Computed values

Formula	Space group	Functional	Result	measured
MgRh2IrB	P4/mmm	DFT-r2SCAN	N(E$_F$) with SOC 0.49 per eV per atom; cohesive energy with SOC 5.34 eV/atom	-
C$_{12}$H$_4$Cl$_4$S$_4$	P2$_1$/c	r2SCAN+rVV10 shifted to the HSE06 gap	static index of refraction (electronic only) 2.02; ε$_∞$ 4.10; index of refraction n for 589 nm light 2.11; static electronic birefringence 0.416; birefringence Δn at 589 nm 0.489; ν$_d$ 15	-
ordered CaAu$_2$In$_{0.5}$Ga$_{1.5}$	P$\bar{4}$m2	DFT-r2SCAN	wavelength of the dip in R(λ) 700 nm; R at the reflectance dip 61 %	-
CsSrMnS4	P21/m	r2SCAN+rVV10	local magnetic moment on Mn 1.85 Bohr magnetons	-
V$_2$WFe	Pmma	DFT-r2SCAN	first-neighbor distance r(V–Fe) 2.51 angstrom; first-neighbor distance r(V–W) 2.60 angstrom	-
CoNi6Cu2	P-6m2	DFT-r2SCAN	ρλ along the worst axis 14.2 ×10⁻¹⁶ Ω m²; current spin polarisation P 43 %	-
LaMg$_2$Zn$_2$In$_2$	R$\bar{3}$m	DFT-r2SCAN	average QTAIM charge of La 1.38 e; average QTAIM charge of Mg 1.39 e; average QTAIM charge of Zn -0.52 e; average QTAIM charge of In -1.56 e	-
Cu$_3$Mn(PO$_4$)$_4$	Pm	r2SCAN+U	average QTAIM charge of Cu 1.40 e; average QTAIM charge of Mn 1.97 e; average QTAIM charge of P 3.87 e; average QTAIM charge of O -1.35 e	-
Ba6ZnRu2O12	C2/m	DFT-r2SCAN	modulus of rigidity 46.5 GPa; tensile modulus 121 GPa; Poisson's ratio (μ) 0.30; density ρ 6.49 g/cm³; B 99.4 GPa; elastic anisotropy index Aᵁ 0.12	-
Ca$_2$SnBi$_2$	P6$_3$/mmc	r2SCAN+rVV10	Ca 3d projected DOS at the Fermi level (states/eV per Ca atom) 0.11; Sn 5s projected DOS at the Fermi level (states/eV per Sn atom) 0.035; Sn 5p projected DOS at the Fermi level (states/eV per Sn atom) 0.29; Bi 6s projected DOS at the Fermi level (states/eV per Bi atom) 0.018; Bi 6p projected DOS at the Fermi level (states/eV per Bi atom) 0.15	-
CsScTe$_3$O$_8$	P$\bar{1}$	DFT-r2SCAN	occupation n_5p per Cs atom 6.0; DOS-weighted average of E − E$_{VBM}$ over occupied Cs 5p states -6.07 eV; occupation n_3d per Sc atom 1.1; DOS-weighted average of E − E$_{VBM}$ over occupied Sc 3d states -2.80 eV; occupation n_5s per Te atom 1.3; DOS-weighted average of E − E$_{VBM}$ over occupied Te 5s states -7.89 eV	-
Sr2TaO3N	Immm	DFT-r2SCAN	bulk/shear modulus ratio 1.71; longitudinal sound velocity 6.23 km/s; transverse sound velocity 3.57 km/s; mean sound velocity v$_m$ 3.97 km/s; Debye temperature 483 K; minimum lattice thermal conductivity 1.2 W/m-K	-
CaAgAuSi$_2$	I$\bar{4}$m2	DFT-r2SCAN	hyperbolic window width 0.00 eV; ⟨ε$_2$^inter⟩ (800–2500 nm) 16	-
NiSbAs	Pmn2$_1$	DFT-r2SCAN	electronic density of states at the Fermi level N(E$_F$) 0.43 per eV per atom	-
Cs$_4$Rb$_3$AgCl$_8$	C2/m	DFT-HSE06	computed energy band gap 4.67 eV	-
MoCr$_2$PtN	P4/mmm	DFT-r2SCAN	Cr NQCC (absolute value) 12.8 MHz; highest pure quadrupole resonance frequency of chromium 6.62 MHz; EFG tensor eigenvalue V$_{zz}$ for N -1.01 ×10²¹ V/m²; EFG asymmetry parameter η at the N site 0.00; N NQCC (absolute value) 0.499 MHz; highest pure quadrupole resonance frequency of nitrogen 0.374 MHz	-
Dy2O2(SO4)	C2/c	DFT-r2SCAN	bulk/shear modulus ratio 2.50; longitudinal sound velocity 5.43 km/s; transverse sound velocity 2.77 km/s; mean sound velocity v$_m$ 3.11 km/s; Debye temperature 408 K; minimum lattice thermal conductivity 1.2 W/m-K	-
Mg$_3$In	I4/mmm	DFT-r2SCAN	interband contribution to ε$_2$ at 0.5 eV 37; interband contribution to ε$_2$ at 0.75 eV 42; interband contribution to ε$_2$ at 1 eV 58; interband contribution to ε$_2$ at 1.25 eV 47; interband contribution to ε$_2$ at 1.5 eV 41; interband contribution to ε$_2$ at 2 eV 14	-
LiPbPO4	Pna21	DFT-r2SCAN	modulus of rigidity 30.6 GPa; tensile modulus 76.3 GPa; Poisson's ratio (μ) 0.25; density ρ 5.57 g/cm³; B 49.4 GPa; elastic anisotropy index Aᵁ 0.27	-
trigonal Li2CeCl6	P-31c	r2SCAN+rVV10	EFG tensor eigenvalue V$_{zz}$ for Ce 7.40 ×10²¹ V/m²; EFG asymmetry parameter η at the Ce site 0.00; EFG tensor eigenvalue V$_{zz}$ for Cl 2.48 ×10²¹ V/m²; EFG asymmetry parameter η at the Cl site 0.38; Cl NQCC (absolute value) 4.89 MHz; highest pure quadrupole resonance frequency of chlorine 2.50 MHz	-
Ba$_6$BiAs$_2$Br$_3$	C2/m	r2SCAN+rVV10	EFG tensor eigenvalue V$_{zz}$ for Bi 13.1 ×10²¹ V/m²; EFG asymmetry parameter η at the Bi site 0.26; Bi NQCC (absolute value) 134 MHz; highest pure quadrupole resonance frequency of bismuth 22.2 MHz; EFG tensor eigenvalue V$_{zz}$ for As 3.21 ×10²¹ V/m²; EFG asymmetry parameter η at the As site 0.23	-
K$_3$Ag$_3$Bi$_2$	R$\bar{3}$m	r2SCAN+rVV10	EFG tensor eigenvalue V$_{zz}$ for Ag -16.2 ×10²¹ V/m²; EFG asymmetry parameter η at the Ag site 0.26; EFG tensor eigenvalue V$_{zz}$ for Bi 24.1 ×10²¹ V/m²; EFG asymmetry parameter η at the Bi site 0.00; Bi NQCC (absolute value) 246 MHz; highest pure quadrupole resonance frequency of bismuth 41.0 MHz	-
BeSe	P$\bar{3}$m1	DFT-r2SCAN	E$_g$ (r2SCAN, no SOC) 3.45 eV	BeSe (F-43m): band gap 4.2 eV
Li$_4$RhOsO$_6$	C2	DFT-r2SCAN	cohesive energy with SOC 4.72 eV/atom	-
TiNb$_3$O$_2$Cl$_7$	C2/c	r2SCAN+U	average atomic basin volume of titanium from Bader analysis 9.2 Å³; average atomic basin volume of niobium from Bader analysis 13.2 Å³; average atomic basin volume of oxygen from Bader analysis 13.1 Å³; average atomic basin volume of chlorine from Bader analysis 28.8 Å³	-
Ag$_5$Sb$_3$	Cmmm	DFT-r2SCAN	E$_f$ 0.14 eV/atom	-
BaSr$_2$In$_2$O$_6$	I4mm	DFT-r2SCAN	in-plane (ab) hole effective mass 0.60 mₑ	-
RhIBr$_2$	C2/m	r2SCAN + SOC	valence-band spin-splitting energy 0.00 meV; spin-splitting parameter α of the valence band 0.00 eV Å; conduction-band spin splitting Δ$_c$ 0.00 meV; SOC-induced spin-splitting parameter α (conduction band) 0.00 eV Å	-
PtSe2	Cmcm	DFT-r2SCAN	interband contribution to ε$_2$ at 0.5 eV 5.7; interband contribution to ε$_2$ at 0.75 eV 7.7; interband contribution to ε$_2$ at 1 eV 12; interband contribution to ε$_2$ at 1.25 eV 15; interband contribution to ε$_2$ at 1.5 eV 18; interband contribution to ε$_2$ at 2 eV 18	-
SrZnGa$_2$Si	Imm2	DFT-r2SCAN	Zn NQCC (absolute value) 9.72 MHz; highest pure quadrupole resonance frequency of zinc 2.89 MHz; EFG tensor eigenvalue V$_{zz}$ for Si -1.68 ×10²¹ V/m²; EFG asymmetry parameter η at the Si site 0.79	-
BiScIn2O6	R3	DFT-r2SCAN	electron DOS effective mass 1.5 mₑ; effective density of states for electrons at room temperature 4.8e+19 per cm³; energy separation between the two lowest conduction bands 0.92 eV; m$_h$* 4.0 mₑ; hole density-of-states effective mass 12 mₑ; effective density of states in the valence band at room temperature 1.1e+21 per cm³	-
CaSeO$_4$·2H$_2$O	C2/c	r2SCAN+rVV10	valence-band hole effective mass at an angle of 7° to the reciprocal axis a* 3.2 mₑ; valence-band hole effective mass at an angle of 7° to c 19 mₑ	-